Relaxed structures from a DFT study of Ti(N(CH3)2)2Cl2 adsorbed on Al-terminated Al3Ti(110) precovered with 2.9 CH3CH(CH2)CH3 per nm²

They can include metastable forms and reference structures, such as a clean host or a free molecule. Learned potentials proposed many of the starting structures, and made any amorphous part.

A slab (Al66C20Cl2H48N2Ti19), relaxed in rev-vdW-DF2 with the first 48 atoms held:
157
Lattice="10.842 0 0 -2.7105 12.9145 0 0 0 32.5" pbc="T T F"
Al 1.355 2.152 6
Al 4.066 2.152 6
Al 6.776 2.152 6
Al 9.487 2.152 6
Al -1.355 6.457 6
Al 1.355 6.457 6
Al 4.066 6.457 6
Al 6.776 6.457 6
Al -1.355 10.762 6
Al 1.355 10.762 6
Al 4.066 10.762 6
Al 6.776 10.762 6
Al 0 0 7.355
Ti 2.711 0 7.355
Al 5.421 0 7.355
Ti 8.132 0 7.355
Ti 0 4.305 7.355
Al 2.71 4.305 7.355
Ti 5.421 4.305 7.355
Al 8.132 4.305 7.355
Al 0 8.61 7.355
Ti 2.711 8.61 7.355
Al 5.421 8.61 7.355
Ti 8.131 8.61 7.355
Al 1.355 2.152 8.71
Al 4.066 2.152 8.71
Al 6.776 2.152 8.71
Al 9.487 2.152 8.71
Al -1.355 6.457 8.71
Al 1.355 6.457 8.71
Al 4.066 6.457 8.71
Al 6.776 6.457 8.71
Al -1.355 10.762 8.71
Al 1.355 10.762 8.71
Al 4.066 10.762 8.71
Al 6.776 10.762 8.71
Ti 0 0 10.066
Al 2.711 0 10.066
Ti 5.421 0 10.066
Al 8.132 0 10.066
Al 0 4.305 10.066
Ti 2.71 4.305 10.066
Al 5.421 4.305 10.066
Ti 8.132 4.305 10.066
Ti 0 8.61 10.066
Al 2.711 8.61 10.066
Ti 5.421 8.61 10.066
Al 8.131 8.61 10.066
Al 1.366 2.147 11.309
Al 9.481 6.454 11.323
Al 6.78 10.763 11.293
Al 4.074 2.147 11.421
Al 6.789 2.152 11.359
Al 6.77 6.441 11.42
Al 4.061 6.458 11.36
Al 1.359 10.765 11.364
Al 9.511 2.147 11.456
Al 1.342 6.486 11.468
Al -1.364 10.747 11.491
Al 4.08 10.771 11.511
Ti 8.151 0.037 12.749
Ti 0.008 4.323 12.743
Ti 8.115 8.555 12.749
Ti 2.721 0.001 12.769
Ti 5.417 4.289 12.801
Ti 2.715 8.606 12.755
Al 8.159 4.254 12.925
Al -0.009 8.636 12.9
Al 2.688 4.34 12.955
Al 5.406 8.562 13.036
Al -2.693 12.89 12.976
Al 2.73 12.912 12.999
Al 1.362 2.142 13.877
Al -1.346 6.436 13.913
Al 6.756 10.754 13.852
Al 6.819 2.141 14.043
Al 4.013 6.428 14.028
Al 1.372 10.749 13.991
Al 4.035 2.152 14.16
Al 6.799 6.394 14.18
Al 9.543 2.059 14.309
Al 1.28 6.549 14.35
Al -1.318 10.758 14.335
Al 4.045 10.701 14.365
Ti 5.387 4.264 15.586
H 0.769 8.419 15.933
H 8.495 9.123 15.948
H 4.707 12.44 16.041
N 4.088 2.481 16.09
N 6.696 6.033 16.107
H 2.236 3.539 16.166
H 8.549 4.981 16.198
C 1.209 7.44 16.198
C -1.946 10.13 16.181
C 4.615 11.35 16.22
H 5.464 0.84 16.293
C 10.018 2.386 16.267
H 5.304 7.657 16.279
H 0.261 2.551 16.363
Cl 7.026 2.868 16.403
H 9.586 3.385 16.424
Cl 3.705 5.618 16.405
H 2.26 7.669 16.423
H 8.004 10.735 16.435
H 5.654 11.014 16.423
H -2.686 12.796 16.537
H 0.236 4.887 16.601
H 2.173 1.84 16.731
C 2.783 2.761 16.711
H 3.81 0.521 16.843
C 4.601 1.286 16.802
C 7.981 5.731 16.76
H 8.59 6.649 16.825
C 6.154 7.217 16.815
H 0.433 11.473 16.759
H 6.932 7.996 16.891
H 8.617 0.956 17.115
H 3.642 8.927 17.14
H -0.348 9.175 17.199
H 2.701 11.242 17.219
C 9.581 1.421 17.378
C 0.507 6.877 17.448
H -0.548 7.194 17.387
C -1.027 10.008 17.41
C 10.606 0.309 17.517
C 3.765 11.079 17.469
C 0.5 5.355 17.561
C -0.135 11.218 17.669
H 4.895 1.536 17.836
H 2.907 3.1 17.757
H 7.83 5.354 17.789
H 5.821 6.958 17.836
H 1.487 4.976 17.863
C 3.933 9.634 17.93
H 0.689 0.712 17.963
H -0.711 12.104 17.965
H 4.99 9.445 18.187
H 7.539 12.412 18.169
H 6.756 0.167 18.33
H -0.227 5.017 18.317
H 8.452 8.702 18.522
H 0.591 11.008 18.471
C 4.137 12.025 18.619
C 9.413 2.133 18.726
H 8.655 2.929 18.678
C 1.086 7.474 18.738
H 1.084 8.573 18.722
C -1.828 9.638 18.666
H 3.325 9.417 18.819
H 2.13 7.145 18.868
H 8.287 10.428 18.916
H 5.182 11.854 18.93
H -0.475 2.594 19.035
H 9.111 1.423 19.514
H -1.167 9.503 19.537
H 3.493 11.853 19.498
H 0.514 7.142 19.62

A slab (Al66C20Cl2H48N2Ti19), relaxed in rev-vdW-DF2 with the first 48 atoms held:
157
Lattice="10.842 0 0 -2.7105 12.9145 0 0 0 32.5" pbc="T T F"
Al 1.355 2.152 6
Al 4.066 2.152 6
Al 6.776 2.152 6
Al 9.487 2.152 6
Al -1.355 6.457 6
Al 1.355 6.457 6
Al 4.066 6.457 6
Al 6.776 6.457 6
Al -1.355 10.762 6
Al 1.355 10.762 6
Al 4.066 10.762 6
Al 6.776 10.762 6
Al 0 0 7.355
Ti 2.711 0 7.355
Al 5.421 0 7.355
Ti 8.132 0 7.355
Ti 0 4.305 7.355
Al 2.71 4.305 7.355
Ti 5.421 4.305 7.355
Al 8.132 4.305 7.355
Al 0 8.61 7.355
Ti 2.711 8.61 7.355
Al 5.421 8.61 7.355
Ti 8.131 8.61 7.355
Al 1.355 2.152 8.71
Al 4.066 2.152 8.71
Al 6.776 2.152 8.71
Al 9.487 2.152 8.71
Al -1.355 6.457 8.71
Al 1.355 6.457 8.71
Al 4.066 6.457 8.71
Al 6.776 6.457 8.71
Al -1.355 10.762 8.71
Al 1.355 10.762 8.71
Al 4.066 10.762 8.71
Al 6.776 10.762 8.71
Ti 0 0 10.066
Al 2.711 0 10.066
Ti 5.421 0 10.066
Al 8.132 0 10.066
Al 0 4.305 10.066
Ti 2.71 4.305 10.066
Al 5.421 4.305 10.066
Ti 8.132 4.305 10.066
Ti 0 8.61 10.066
Al 2.711 8.61 10.066
Ti 5.421 8.61 10.066
Al 8.131 8.61 10.066
Al 1.37 2.148 11.299
Al 9.481 6.457 11.318
Al 1.359 10.754 11.323
Al 6.785 10.756 11.342
Al 6.795 2.15 11.365
Al 4.078 2.151 11.411
Al 6.768 6.446 11.406
Al 4.058 6.465 11.357
Al 9.518 2.141 11.463
Al 1.34 6.472 11.462
Al -1.348 10.75 11.491
Al 4.067 10.774 11.5
Ti 2.736 0.009 12.746
Ti 0.01 4.329 12.733
Ti 8.164 0.024 12.765
Ti 5.424 4.292 12.79
Ti 2.698 8.586 12.763
Ti 8.12 8.569 12.753
Al 8.162 4.245 12.925
Al 2.688 4.348 12.94
Al 5.454 0.022 12.992
Al -0.009 8.601 12.959
Al 5.4 8.589 13.016
Al -2.685 12.878 12.996
Al 1.375 2.129 13.856
Al 9.476 6.434 13.902
Al 1.384 10.746 13.912
Al 6.792 10.73 13.942
Al 3.99 6.462 14.017
Al 6.844 2.139 14.058
Al 4.053 2.172 14.138
Al 6.788 6.416 14.128
Al 9.567 2.095 14.307
Al -1.367 10.706 14.335
Al 4.052 10.708 14.33
Al 1.253 6.479 14.488
Ti 5.401 4.295 15.552
N 6.68 6.076 16.047
N 4.073 2.533 16.057
H 0.238 3.212 16.143
H 2.271 3.663 16.061
H 8.501 4.979 16.128
H 4.296 12.408 16.138
C 10.211 2.538 16.22
H 5.334 7.743 16.23
H 5.395 0.866 16.338
Cl 3.746 5.73 16.309
H 0.291 10.55 16.291
C -0.8 10.753 16.297
C 4.262 11.31 16.256
Cl 7.001 2.867 16.436
H 8.975 0.076 16.474
C 0.868 6.919 16.489
H -0.164 7.313 16.466
C 2.776 2.885 16.645
H 9.405 3.182 16.602
H 1.498 7.816 16.616
H 5.279 11.025 16.585
H -0.889 11.808 16.629
H 2.127 1.994 16.687
C 7.959 5.752 16.685
H 8.598 6.652 16.739
C 6.189 7.289 16.744
H 3.709 0.581 16.815
C 4.52 1.333 16.802
H 6.995 8.041 16.772
H 3.265 8.814 16.79
H 0.461 0.787 16.879
H -1.563 8.816 16.867
H 7.363 10.489 16.868
H 2.245 11.106 17.006
C 10.477 1.43 17.249
C -1.45 9.817 17.327
C 9.252 0.548 17.426
H 1.502 5.035 17.403
C 3.28 10.919 17.357
H 2.903 3.256 17.679
H -0.893 4.957 17.714
H 7.804 5.393 17.719
C 1.034 5.977 17.722
C 3.422 9.44 17.683
C 8.016 10.32 17.741
H 8.394 1.141 17.774
H 4.77 1.59 17.846
H 5.888 7.059 17.783
H 4.439 9.238 18.062
H 6.708 12.67 18.167
H 0.424 9.266 18.3
H 8.123 11.278 18.27
C -0.293 5.59 18.373
H 7.506 9.618 18.419
H 3.463 12.82 18.446
H 0.879 2.711 18.547
H 2.904 6.89 18.469
H 2.71 9.13 18.457
C 0.042 2.002 18.615
H -0.875 6.485 18.646
C -0.562 9.671 18.567
C 3.501 11.739 18.636
C 1.922 6.563 18.83
H -0.409 10.656 19.042
H 10.032 2.539 19.063
H 4.492 11.514 19.063
H 0.332 1.195 19.307
H -0.112 5.015 19.294
H 1.428 7.426 19.303
H -1.018 9.001 19.315
H 2.742 11.495 19.398
H 2.087 5.807 19.616

A slab (Al66C20Cl2H48N2Ti19), relaxed in rev-vdW-DF2 with the first 48 atoms held:
157
Lattice="10.842 0 0 -2.7105 12.9145 0 0 0 32.5" pbc="T T F"
Al 1.355 2.152 6
Al 4.066 2.152 6
Al 6.776 2.152 6
Al 9.487 2.152 6
Al -1.355 6.457 6
Al 1.355 6.457 6
Al 4.066 6.457 6
Al 6.776 6.457 6
Al -1.355 10.762 6
Al 1.355 10.762 6
Al 4.066 10.762 6
Al 6.776 10.762 6
Al 0 0 7.355
Ti 2.711 0 7.355
Al 5.421 0 7.355
Ti 8.132 0 7.355
Ti 0 4.305 7.355
Al 2.71 4.305 7.355
Ti 5.421 4.305 7.355
Al 8.132 4.305 7.355
Al 0 8.61 7.355
Ti 2.711 8.61 7.355
Al 5.421 8.61 7.355
Ti 8.131 8.61 7.355
Al 1.355 2.152 8.71
Al 4.066 2.152 8.71
Al 6.776 2.152 8.71
Al 9.487 2.152 8.71
Al -1.355 6.457 8.71
Al 1.355 6.457 8.71
Al 4.066 6.457 8.71
Al 6.776 6.457 8.71
Al -1.355 10.762 8.71
Al 1.355 10.762 8.71
Al 4.066 10.762 8.71
Al 6.776 10.762 8.71
Ti 0 0 10.066
Al 2.711 0 10.066
Ti 5.421 0 10.066
Al 8.132 0 10.066
Al 0 4.305 10.066
Ti 2.71 4.305 10.066
Al 5.421 4.305 10.066
Ti 8.132 4.305 10.066
Ti 0 8.61 10.066
Al 2.711 8.61 10.066
Ti 5.421 8.61 10.066
Al 8.131 8.61 10.066
Al 1.369 2.148 11.299
Al 9.48 6.458 11.319
Al 1.357 10.754 11.321
Al 6.783 10.756 11.343
Al 4.077 2.151 11.41
Al 6.794 2.15 11.365
Al 6.767 6.447 11.408
Al 4.056 6.465 11.356
Al 9.517 2.141 11.468
Al 1.339 6.472 11.462
Al -1.349 10.749 11.491
Al 4.065 10.774 11.499
Ti 2.733 0.008 12.748
Ti 0.006 4.329 12.735
Ti 8.161 0.024 12.766
Ti 5.42 4.293 12.791
Ti 2.694 8.586 12.762
Ti 8.117 8.569 12.753
Al 8.158 4.244 12.93
Al 2.685 4.345 12.938
Al 5.452 0.023 12.991
Al -0.013 8.597 12.955
Al 5.397 8.59 13.014
Al -2.687 12.877 13.002
Al 1.369 2.13 13.857
Al 9.468 6.433 13.903
Al 1.381 10.748 13.91
Al 6.789 10.731 13.944
Al 3.981 6.463 14.014
Al 6.841 2.142 14.057
Al 4.048 2.169 14.137
Al 6.78 6.42 14.135
Al 9.564 2.089 14.327
Al -1.367 10.703 14.335
Al 4.051 10.709 14.327
Al 1.245 6.475 14.493
Ti 5.386 4.299 15.551
N 4.071 2.524 16.057
H 2.257 3.634 16.069
N 6.649 6.094 16.055
H 4.291 12.398 16.142
C 10.199 2.528 16.244
H 0.241 3.182 16.164
H 8.48 5.014 16.163
H 5.283 7.747 16.217
H 5.413 0.873 16.333
Cl 3.712 5.715 16.302
H 0.284 10.392 16.277
C -0.784 10.693 16.292
C 4.24 11.301 16.257
Cl 6.998 2.889 16.432
C 0.818 6.904 16.489
H -0.228 7.258 16.452
H 8.865 0.13 16.558
C 2.772 2.86 16.649
H 9.407 3.195 16.618
H 1.41 7.824 16.629
H 5.246 11 16.604
H -0.78 11.749 16.633
H 2.131 1.961 16.69
C 7.921 5.78 16.715
C 6.137 7.303 16.743
H 3.17 8.83 16.734
H 3.732 0.568 16.816
C 4.534 1.33 16.8
H 8.549 6.685 16.785
H 6.933 8.066 16.78
H 7.354 10.58 16.801
H 0.398 0.75 16.912
H -1.664 8.811 16.871
H 2.206 11.148 16.969
C 10.443 1.425 17.287
C -1.508 9.812 17.32
C 3.228 10.924 17.335
H 1.456 5.016 17.397
C 9.19 0.59 17.5
C 3.318 9.438 17.641
H 2.898 3.23 17.684
H 7.752 5.414 17.744
C 1 5.963 17.723
C 7.98 10.398 17.692
H 4.784 1.589 17.844
H -0.937 4.956 17.751
H 5.825 7.072 17.778
H 8.367 1.216 17.875
H 4.318 9.199 18.045
H 8.127 11.364 18.196
H 6.636 12.705 18.235
H 0.31 9.181 18.348
C -0.32 5.587 18.397
H 2.878 6.887 18.44
H 2.576 9.136 18.391
H 7.418 9.741 18.376
H 3.447 12.803 18.458
C 0.048 2 18.639
H 0.905 2.681 18.552
C -0.66 9.637 18.585
C 3.449 11.718 18.631
H -0.89 6.487 18.677
C 1.908 6.546 18.816
H 10.063 2.566 19.097
H -0.471 10.618 19.054
H 4.425 11.457 19.073
H 0.324 1.19 19.335
H -0.126 5.014 19.318
H 1.416 7.399 19.31
H -1.168 8.998 19.328
H 2.67 11.485 19.375
H 2.096 5.783 19.59

A slab (Al66C20Cl2H48N2Ti19), relaxed in rev-vdW-DF2 with the first 48 atoms held:
157
Lattice="10.842 0 0 -2.7105 12.9145 0 0 0 32.5" pbc="T T F"
Al 1.355 2.152 6
Al 4.066 2.152 6
Al 6.776 2.152 6
Al 9.487 2.152 6
Al -1.355 6.457 6
Al 1.355 6.457 6
Al 4.066 6.457 6
Al 6.776 6.457 6
Al -1.355 10.762 6
Al 1.355 10.762 6
Al 4.066 10.762 6
Al 6.776 10.762 6
Al 0 0 7.355
Ti 2.711 0 7.355
Al 5.421 0 7.355
Ti 8.132 0 7.355
Ti 0 4.305 7.355
Al 2.71 4.305 7.355
Ti 5.421 4.305 7.355
Al 8.132 4.305 7.355
Al 0 8.61 7.355
Ti 2.711 8.61 7.355
Al 5.421 8.61 7.355
Ti 8.131 8.61 7.355
Al 1.355 2.152 8.71
Al 4.066 2.152 8.71
Al 6.776 2.152 8.71
Al 9.487 2.152 8.71
Al -1.355 6.457 8.71
Al 1.355 6.457 8.71
Al 4.066 6.457 8.71
Al 6.776 6.457 8.71
Al -1.355 10.762 8.71
Al 1.355 10.762 8.71
Al 4.066 10.762 8.71
Al 6.776 10.762 8.71
Ti 0 0 10.066
Al 2.711 0 10.066
Ti 5.421 0 10.066
Al 8.132 0 10.066
Al 0 4.305 10.066
Ti 2.71 4.305 10.066
Al 5.421 4.305 10.066
Ti 8.132 4.305 10.066
Ti 0 8.61 10.066
Al 2.711 8.61 10.066
Ti 5.421 8.61 10.066
Al 8.131 8.61 10.066
Al 6.761 2.16 11.314
Al -1.34 6.453 11.331
Al 4.08 6.458 11.33
Al 4.069 10.761 11.322
Al 1.345 2.144 11.387
Al 4.043 2.163 11.425
Al -1.346 10.778 11.369
Al 1.365 10.776 11.391
Al 9.471 2.146 11.475
Al 6.799 6.449 11.484
Al 1.367 6.459 11.504
Al 6.774 10.742 11.463
Ti 2.75 8.643 12.739
Ti 5.386 12.896 12.734
Ti 2.714 0.011 12.776
Ti 0.004 4.281 12.776
Ti 5.418 4.306 12.753
Ti 8.178 8.624 12.754
Al 5.474 8.592 12.944
Al 8.083 12.879 12.925
Al 5.411 0.027 12.952
Al 2.696 4.298 13.017
Al 8.148 4.327 12.978
Al 0.044 8.652 13.013
Al 6.784 2.193 13.884
Al -1.304 6.463 13.92
Al 4.078 6.451 13.925
Al 4.071 10.777 13.91
Al 1.355 2.096 14.017
Al -1.348 10.83 14.061
Al 1.383 10.812 14.11
Al 4.097 2.159 14.173
Al 9.492 2.113 14.311
Al 6.787 6.468 14.35
Al 1.372 6.56 14.384
Al 6.72 10.707 14.354
N 4.02 2.019 16.137
H -0.582 8.565 16.091
Ti 3.011 0.144 16.155
H 8.4 0.83 16.241
H 5.773 9.254 16.228
C 9.21 1.582 16.258
C 7.234 6.36 16.336
C 6.568 10.022 16.276
Cl -1.586 11.543 16.273
H 5.791 0.858 16.419
H 2.389 3.378 16.352
H 8.147 5.731 16.363
C 1.501 6.722 16.409
H 7.509 9.46 16.411
Cl 1.78 11.207 16.415
H 4.002 4.115 16.506
H 4.473 6.76 16.48
H 10.116 1.023 16.558
H -0.407 4.033 16.55
H 7.561 7.369 16.645
H 2.218 7.542 16.608
H 5.995 2.609 16.685
C 3.406 3.217 16.743
H 2.016 5.793 16.724
H 4.474 11.777 16.726
C 5.301 1.758 16.822
H 8.06 3.285 16.923
H 5.949 4.787 17.035
H -0.527 6.212 16.953
C -0.333 8.329 17.139
H 1.402 1.402 17.242
C 8.901 2.665 17.296
C 0.251 6.926 17.278
C 6.236 5.806 17.361
H 6.865 11.884 17.358
C -0.75 3.595 17.503
C 4.969 6.649 17.462
H 0.388 9.086 17.488
C 6.324 10.933 17.493
C 4.844 11.267 17.63
H -1.255 8.436 17.734
H 3.358 3.115 17.841
H 5.204 7.665 17.817
H 4.247 10.348 17.761
H 5.133 1.611 17.904
H 0.096 3.047 17.946
N 2.898 0.148 18.056
C 1.708 0.947 18.221
H 9.845 4.416 18.191
H 4.233 6.207 18.152
H 7.589 1.405 18.517
H 4.649 11.926 18.492
H 0.84 0.345 18.553
C 8.474 2.048 18.635
H 7.786 5.063 18.717
C 6.882 5.686 18.749
H 7.931 10.081 18.706
C 0.566 6.645 18.753
C 6.853 10.292 18.783
H 1.853 1.798 18.913
H 0.974 5.632 18.893
H 9.286 1.418 19.04
H 6.338 9.339 18.989
H 1.475 11.724 19.026
H 7.176 6.684 19.118
H 1.317 7.363 19.122
C 0.528 12.252 19.2
H 8.24 2.821 19.384
H -0.334 6.742 19.384
H -0.26 11.497 19.401
H 6.186 5.246 19.483
H 6.694 10.954 19.651
H 0.634 12.875 20.107

A slab (Al66C20Cl2H48N2Ti19), relaxed in rev-vdW-DF2 with the first 48 atoms held:
157
Lattice="10.842 0 0 -2.7105 12.9145 0 0 0 32.5" pbc="T T F"
Al 1.355 2.152 6
Al 4.066 2.152 6
Al 6.776 2.152 6
Al 9.487 2.152 6
Al -1.355 6.457 6
Al 1.355 6.457 6
Al 4.066 6.457 6
Al 6.776 6.457 6
Al -1.355 10.762 6
Al 1.355 10.762 6
Al 4.066 10.762 6
Al 6.776 10.762 6
Al 0 0 7.355
Ti 2.711 0 7.355
Al 5.421 0 7.355
Ti 8.132 0 7.355
Ti 0 4.305 7.355
Al 2.71 4.305 7.355
Ti 5.421 4.305 7.355
Al 8.132 4.305 7.355
Al 0 8.61 7.355
Ti 2.711 8.61 7.355
Al 5.421 8.61 7.355
Ti 8.131 8.61 7.355
Al 1.355 2.152 8.71
Al 4.066 2.152 8.71
Al 6.776 2.152 8.71
Al 9.487 2.152 8.71
Al -1.355 6.457 8.71
Al 1.355 6.457 8.71
Al 4.066 6.457 8.71
Al 6.776 6.457 8.71
Al -1.355 10.762 8.71
Al 1.355 10.762 8.71
Al 4.066 10.762 8.71
Al 6.776 10.762 8.71
Ti 0 0 10.066
Al 2.711 0 10.066
Ti 5.421 0 10.066
Al 8.132 0 10.066
Al 0 4.305 10.066
Ti 2.71 4.305 10.066
Al 5.421 4.305 10.066
Ti 8.132 4.305 10.066
Ti 0 8.61 10.066
Al 2.711 8.61 10.066
Ti 5.421 8.61 10.066
Al 8.131 8.61 10.066
Al 1.362 2.161 11.327
Al -1.348 6.467 11.311
Al 6.776 10.764 11.306
Al 4.075 2.147 11.418
Al 6.799 2.143 11.352
Al 6.776 6.436 11.422
Al 4.068 6.457 11.381
Al 1.362 10.768 11.361
Al 9.514 2.155 11.524
Al 1.349 6.495 11.477
Al -1.351 10.733 11.463
Al 4.077 10.751 11.503
Ti 8.142 0.002 12.717
Ti 0.017 4.343 12.725
Ti 2.723 0.003 12.769
Ti 5.428 4.261 12.804
Al 8.147 4.316 12.841
Ti 2.715 8.606 12.769
Ti 8.116 8.559 12.764
Al -2.659 12.83 12.828
Al -0.007 8.63 12.926
Al 2.686 4.34 12.969
Al 2.716 12.883 12.978
Al 5.402 8.55 13.105
Al 1.226 2.116 13.893
Al -1.324 6.441 13.895
Al 6.688 10.785 13.876
Al 6.879 2.061 14.001
Al 1.347 10.74 13.984
Al 4.053 6.406 14.08
Al 4.007 2.149 14.167
Al 6.834 6.366 14.181
Al -1.341 10.754 14.289
Al 1.294 6.552 14.381
Al 4.033 10.749 14.375
Al 9.372 0.966 14.861
Ti 5.509 4.184 15.569
H 8.728 4.473 15.791
H 0.825 8.419 15.99
N 4.065 2.573 16.093
H 2.321 3.81 16.062
N 7.015 5.736 16.062
H 7.986 9.667 16.081
C -2.12 10.491 16.167
Cl 7.106 2.612 16.321
C 1.217 7.417 16.252
C 4.192 11.285 16.335
H 3.814 12.324 16.319
H 5.267 0.83 16.414
H 0.435 1.107 16.428
C 8.356 5.267 16.446
Cl 3.991 5.749 16.442
H 9.07 6.11 16.404
H 8.127 11.404 16.38
H 2.271 7.594 16.51
H 5.877 7.451 16.638
H 4.289 8.599 16.64
H 5.267 11.371 16.591
C 10.218 1.338 16.66
H 2.073 2.165 16.706
C 2.777 3.013 16.659
H 0.444 11.473 16.717
H 10.189 2.444 16.751
H 0.271 4.831 16.783
C 4.461 1.393 16.896
H 3.599 0.718 17.002
C 6.733 6.866 16.977
H 7.61 7.538 17.01
H -0.632 9.286 17.133
H 2.464 10.203 17.053
H -0.597 7.163 17.372
C -1.202 10.2 17.366
C 3.485 10.451 17.406
H 8.356 4.895 17.488
C 0.469 6.896 17.492
C 4.248 9.147 17.594
C -0.209 11.333 17.594
H 2.915 3.383 17.691
C 0.557 5.384 17.693
H -0.748 12.279 17.762
H 4.798 1.689 17.907
H 1.587 5.099 17.95
H 5.285 9.363 17.907
H 7.751 0.602 17.995
C 9.939 0.714 18.046
H 6.532 6.514 18.006
H 7.328 12.532 17.951
H 3.791 8.489 18.347
H -0.094 5.052 18.519
H 8.107 9.118 18.501
H 0.431 11.15 18.471
C 8.556 0.994 18.628
C -2.011 9.935 18.643
H 2.83 12.147 18.635
H 1.179 1.013 18.702
H 0.954 8.695 18.655
C 3.355 11.185 18.745
H 8.398 2.078 18.758
C 0.958 7.601 18.767
H 8.264 10.833 18.939
C 0.154 1.204 19.049
H 1.991 7.292 18.997
H 0.053 2.292 19.199
H 4.351 11.394 19.168
H -1.352 9.662 19.482
H 2.801 10.576 19.478
H 8.462 0.524 19.62
H 0.329 7.341 19.634
H 0.032 0.715 20.029

A slab (Al66C20Cl2H48N2Ti19), relaxed in rev-vdW-DF2 with the first 48 atoms held:
157
Lattice="10.842 0 0 -2.7105 12.9145 0 0 0 32.5" pbc="T T F"
Al 1.355 2.152 6
Al 4.066 2.152 6
Al 6.776 2.152 6
Al 9.487 2.152 6
Al -1.355 6.457 6
Al 1.355 6.457 6
Al 4.066 6.457 6
Al 6.776 6.457 6
Al -1.355 10.762 6
Al 1.355 10.762 6
Al 4.066 10.762 6
Al 6.776 10.762 6
Al 0 0 7.355
Ti 2.711 0 7.355
Al 5.421 0 7.355
Ti 8.132 0 7.355
Ti 0 4.305 7.355
Al 2.71 4.305 7.355
Ti 5.421 4.305 7.355
Al 8.132 4.305 7.355
Al 0 8.61 7.355
Ti 2.711 8.61 7.355
Al 5.421 8.61 7.355
Ti 8.131 8.61 7.355
Al 1.355 2.152 8.71
Al 4.066 2.152 8.71
Al 6.776 2.152 8.71
Al 9.487 2.152 8.71
Al -1.355 6.457 8.71
Al 1.355 6.457 8.71
Al 4.066 6.457 8.71
Al 6.776 6.457 8.71
Al -1.355 10.762 8.71
Al 1.355 10.762 8.71
Al 4.066 10.762 8.71
Al 6.776 10.762 8.71
Ti 0 0 10.066
Al 2.711 0 10.066
Ti 5.421 0 10.066
Al 8.132 0 10.066
Al 0 4.305 10.066
Ti 2.71 4.305 10.066
Al 5.421 4.305 10.066
Ti 8.132 4.305 10.066
Ti 0 8.61 10.066
Al 2.711 8.61 10.066
Ti 5.421 8.61 10.066
Al 8.131 8.61 10.066
Al 4.059 2.155 11.331
Al 9.481 2.152 11.318
Al 4.058 6.458 11.322
Al 9.481 6.459 11.336
Al -1.335 10.762 11.405
Al 1.375 10.768 11.408
Al 4.087 10.761 11.404
Al 6.796 10.767 11.41
Al 6.77 2.148 11.489
Al 1.345 2.153 11.484
Al 1.349 6.456 11.495
Al 6.764 6.456 11.492
Ti -0.054 4.308 12.732
Ti 5.367 4.3 12.734
Ti 2.736 8.63 12.767
Ti 8.157 8.624 12.764
Ti 0.028 12.913 12.757
Ti 5.451 12.907 12.753
Al 0.033 0.025 12.964
Al 5.454 0.02 12.97
Al 2.645 4.307 12.973
Al 8.062 4.319 12.986
Al 0.032 8.588 13.001
Al 5.454 8.601 12.98
Al 4.056 2.153 13.931
Al 9.471 2.16 13.903
Al 4.051 6.468 13.916
Al 9.471 6.457 13.937
Al -1.332 10.785 14.054
Al 1.375 10.761 14.078
Al 4.093 10.783 14.062
Al 6.802 10.765 14.067
Al 1.357 2.169 14.328
Al 6.77 6.481 14.349
Al 6.762 2.197 14.351
Al 1.334 6.438 14.363
H 5.654 8.819 16.2
C 1.062 2.13 16.327
C 6.55 6.193 16.345
H -0.855 7.712 16.316
H 6.179 0.942 16.442
H 0.163 1.492 16.441
C 6.74 1.891 16.353
H 3.737 2.869 16.407
H 8.788 3.756 16.441
H 6.498 5.092 16.433
C 1.523 6.261 16.374
H 4.429 6.639 16.402
H 8.802 1.24 16.45
H 2.219 5.408 16.498
H 0.746 3.146 16.626
H -0.37 5.256 16.656
H 6.115 2.666 16.83
H 2.05 7.15 16.769
H 2.556 0.668 16.864
H 7.472 6.504 16.868
C 5.333 6.824 17.033
H -0.676 10.326 17.05
C 8.08 1.79 17.094
C 0.241 6.014 17.185
C 5.479 8.339 17.177
Cl 1.958 11.672 17.241
C 2.155 1.617 17.271
C -0.579 7.295 17.303
C 3.308 2.609 17.394
C 8.644 3.182 17.373
H -2.042 11.374 17.517
H 4.582 8.793 17.627
H 2.965 3.553 17.848
H 0.01 8.06 17.831
H 6.344 8.577 17.823
C -1.42 10.514 17.839
H 9.611 3.132 17.894
H 9.332 7.13 17.871
H 8.768 9.626 17.908
H 4.127 2.208 18.01
H 7.942 3.755 18.003
H 4.85 12.9 18.219
H 4.901 5.089 18.289
C 7.962 0.996 18.399
C 5.051 6.175 18.393
H 1.093 4.52 18.538
H 0.728 0.622 18.59
C 0.548 5.474 18.588
C 1.57 1.327 18.66
H 8.943 0.898 18.895
H 4.154 6.605 18.866
H 7.285 1.514 19.099
H 1.188 2.255 19.119
H 1.168 6.19 19.148
H 5.906 6.333 19.073
N -0.777 10.801 19.115
H -0.38 5.304 19.16
Ti 1.103 10.926 19.188
H 2.32 0.895 19.342
H 5.045 0.69 19.567
Cl 1.98 8.901 19.65
H 8.367 11.752 19.945
C -1.739 10.962 20.188
H 8.542 10.022 20.35
C 4.897 0.377 20.609
N 1.538 11.992 20.667
H 5.886 0.345 21.103
H 4.283 1.144 21.117
H -1.243 11.238 21.127
H 0.885 10.495 22.006
C 1.339 11.497 22.017
H 2.305 11.42 22.55
H 0.68 12.173 22.594
